| Formula | Space group | System | Theory | Remark | Result | experiment |
|---|---|---|---|---|---|---|
| KSbF6 | Fm-3m | - | PBEsol | - | volume 23.2 A^3/atom | - |
| TiNb5Co8Ag2 | P2/m | - | PET-OMat-S (machine-learned potential) | - | bulk modulus B 174 GPa | - |
| W4VTiN6 | #6 | O dopant on a N site (O_N) (site 4 of 6), 1 out of 12 | LDA | - | N(E) within ~0.4 eV of EF 0.476 states/eV per atom | - |
| Al6PAsSb4 | #1 | B dopant on an Al site (BAl) (site 6 of 6), 1 out of 24 | HSE06 | - | energy of substitution 2.50 eV | - |
| Al5P2AsSb2 | Imm2 | neutral As-on-Sb antisite, 70-atom cell, from the pure elements | PET-OMAD-S+D3(BJ) (machine-learned potential) | - | energy of formation -0.71 eV | - |
| CoFe3B4 | #8 | - | PBEsol | - | formation energy per atom -0.44 eV/atom | - |
| Sc3GeN2 | #194 | neutral vacancy on the Sc sublattice (VSc) (3-fold site), 36-atom simulation cell | LDA | - | N(E) within ~0.4 eV of EF 0.216 states/eV per atom | - |
| Ag2Ge4As3P3 | #1 | - | LDA | doubtful: it includes the strain energy of another functional's geometry | formation energy per atom 0.05 eV/atom | - |
| Ga3Mg6Ba2 | #157 | Pb dopant on a Ga site (PbGa), 1 out of 9 | r2SCAN | - | N(E) within ~0.4 eV of EF 0.599 states/eV per atom | - |
| Ca8Mg2Rh | - | (001) film, about 13 Å thick (on the ordered crystal's own axes) | TASK | - | N(E) within ~0.2 eV of EF 0.798 states/eV per atom | - |
| Mn2ZrB2 | #139 | - | PBEsol+DMFT | - | maximum dynamically screened moment of a d shell in the paramagnetic state 1.174 Bohr magnetons; largest instantaneous d-electron local moment 2.232 Bohr magnetons; quasi-particle mass in units of the bare band mass 2.625 | - |
| Ti3Pd5 | P4/mmm | - | LDA | - | N(E) within ~0.4 eV of EF 0.818 states/eV per atom | - |
| MoWV2Te8 | #156 | neutral vacancy on the Mo sublattice (v_Mo), 48-atom simulation cell | r2SCAN | doubtful | net spin magnetization integrated over the cell 8.005 Bohr magnetons | - |
| Ni3Pt2Co2(100) slab | #12 | d_slab = 8.0 Å | PET-OMat-S (machine-learned potential) | - | specific surface energy 2.35 J m-2 | - |
| YFeF6 | Fm-3m | (001) surface, 12.3 Å film | HSE06 | - | specific surface energy 0.62 J m-2 | - |
| PtV3Hf2 | #166 | Pd dopant on a Pt site (Pd_Pt), 1 out of 4 | vdW-DF2 | doubtful: it includes the strain energy of another functional's geometry | energy of substitution 1.27 eV | - |
| anti-PbCl2-type Rb2Te(110) slab | - | d_slab = 9.4 Å | PBEsol | - | IP 3.18 eV | Rb2Te (phase not stated): ionisation energy 3.7 eV (photoemission threshold) |
| ZnAu2Mg4 | #166 | neutral vacancy on the Mg sublattice (VMg) (13-fold site), vs. pure elements, 28 atoms/cell | r2SCAN | - | energy of formation 1.26 eV | - |
| Ca2LaGa6 | P6/mmm | (10-10) surface, 19.1 Å film | HSEsol | - | E_vac − EF 4.22 eV | - |
| face-centered cubic Pd | - | - | LDA | - | N(E) within ~0.4 eV of EF 1.800 states/eV per atom | - |
| Al3Ga2N5 | #160 | neutral vacancy on the N sublattice (VN) (site 1 of 5), vs. pure elements, 40 atoms/cell | MACE-MPA-0 (machine-learned potential) | - | energy of formation 3.59 eV | - |
| OsBaF6 | #166 | - | LDA | - | maximum atom-resolved spin moment 1.535 Bohr magnetons | - |
| SrNi2Si2 | I4/mmm | neutral Ni vacancy, 25-atom cell | HISS | - | N(E) within ~0.4 eV of EF 0.388 states/eV per atom | - |
| Al4GaInSb2As4 | #8 | - | GAM | doubtful: the gap is so narrow that the bands may be inverted | reciprocal of the direction-averaged inverse hole effective mass 0.075 mₑ | - |